According to SG4, Pd2Ca (Imma, no. 74) has an enthalpy of formation of -0.4 eV atom⁻¹.
According to HSE06, AlCo2Sc2 (Immm, no. 71) has an enthalpy of formation of -0.2 eV atom⁻¹.
According to HSE06+D3(BJ), SnVS2Te2 (P3m1, no. 156) has an enthalpy of formation of -0.5 eV atom⁻¹.
According to RPA@r²SCAN, NiPTe (P3m1, no. 156) has an enthalpy of formation of -0.1 eV atom⁻¹.
According to r2SCAN, PdRh3Y4 (P4/mmm, no. 123) has an enthalpy of formation of -0.9 eV atom⁻¹.
According to vdW-DF-C09, AlLiSe2 (P-4m2, no. 115) has an enthalpy of formation of -1.1 eV atom⁻¹.
According to r2SCAN, AgInSTe (Cc) has an enthalpy of formation of -0.5 eV atom⁻¹.
At the LAK level, InPdTi (P63/mmc, no. 194) shows an enthalpy of formation of -0.4 eV atom⁻¹.
At the r2SCAN level, MnSnAl (P42/mmc) (remark: doubtful) shows an enthalpy of formation of 0.0 eV atom⁻¹.
At the MACE-MPA-0 (machine-learned potential) level, ZnTe (I4/m, no. 87) shows an enthalpy of formation of -0.4 eV atom⁻¹. In the lab, ZnTe (F-43m) shows a formation enthalpy of -119.3 kJ/mol (298 K).
According to r²SCAN+D4, Cu4S3O (I-42m) has an enthalpy of formation of -0.3 eV atom⁻¹.
According to MACE-MPA-0 (machine-learned potential), CuRh3Y2 (R-3m, no. 166) has an enthalpy of formation of -0.6 eV atom⁻¹.
At the BEEF-vdW level, Mg3LiTlO4 (Cm, no. 8) shows an enthalpy of formation of -2.2 eV atom⁻¹.
According to SevenNet-l3i5 (machine-learned potential), Ca2La4Sn2PN (I4/mmm) has an enthalpy of formation of -0.9 eV atom⁻¹.
At the WC level, ZnLi3 (Fm-3m, no. 225) shows an enthalpy of formation of -0.1 eV atom⁻¹.
According to MACE-MPA-0 (machine-learned potential), Nb2MoN3 (P63/mmc, no. 194) has an enthalpy of formation of -0.8 eV atom⁻¹.